Calculated properties

Calculations on monoclinic Cu2SiS3 (Cc) (+3.6% shear strain between [100] and [010]) with PET-OMat-S (machine-learned potential) yield an energy relative to the unstrained cell of 2.749 meV/atom and a shear stress of 1.369 GPa. With GAM, we obtain for In5GaN2As4 (Cm) (-3% biaxial strain in the (010) plane, other dimensions held) an energy relative to the unstrained cell of 19.27 meV/atom and a mean in-plane stress, positive in tension of -4.234 GPa. Calculations on tetragonal Cu₅Al₄ (I4/mmm) (-3% uniaxial strain along [100]) with MACE-MPA-0 (machine-learned potential) yield an energy relative to the unstrained cell of 5.020 meV/atom and a uniaxial stress, positive in tension of -4.299 GPa. With PBEsol, we obtain for inverse perovskite Sr₃GeO (Pnma) (-2.4% uniaxial strain along [010]) an energy relative to the unstrained cell of 4.204 meV/atom and a uniaxial stress, positive in tension of -2.240 GPa. Calculations on Mg6Si2NF (Fm-3m) (-1.6% biaxial strain in the (111) plane) with B3LYP yield an energy relative to the unstrained cell of 4.058 meV/atom and a mean in-plane stress, positive in tension of -2.548 GPa. With PET-OMAD-S (machine-learned potential), we obtain for tetragonal MgTiRh₄Zn₂ (P4/mmm) (+2.4% shear strain between [100] and [001]) an energy relative to the unstrained cell of 2.425 meV/atom and a shear stress of 2.369 GPa. With CHGNet 0.3.0 (machine-learned potential), we obtain for MnP-type MoAs (Pnma) (+2% biaxial strain in the (001) plane, other dimensions held) an energy relative to the unstrained cell of 9.249 meV/atom and a mean in-plane stress, positive in tension of 4.353 GPa. Calculations on bcc niobium (+3.6% shear strain between [110] and [001]) with HSE06 (remark: doubtful: the k-mesh, or the interpolation on it, may be too coarse) yield an energy relative to the unstrained cell of -1.075 meV/atom and a shear stress of -0.288 GPa. With PBEsol, we obtain for Sn4Ge2Se3Te3 (P2/m) (-0.5% biaxial strain in the (001) plane) an energy relative to the unstrained cell of 0.362 meV/atom and a mean in-plane stress, positive in tension of -0.395 GPa. Calculations on PtSn4 (Ccce) (+0.75% shear strain between [010] and [001]) with PET-OMat-S (machine-learned potential) yield an energy relative to the unstrained cell of 0.097 meV/atom and a shear stress of 0.159 GPa. With MACE-MPA-0 (machine-learned potential), we obtain for tetragonal La₂Pt₄InSi₃ (P-4m2) (+2% biaxial strain in the (001) plane) an energy relative to the unstrained cell of 5.093 meV/atom and a mean in-plane stress, positive in tension of 2.082 GPa. With PBEsol, we obtain for trigonal Mg₂SiS₄ (P-3m1) (+2% uniaxial strain along [11-20]) an energy relative to the unstrained cell of 1.294 meV/atom and a uniaxial stress, positive in tension of 1.066 GPa.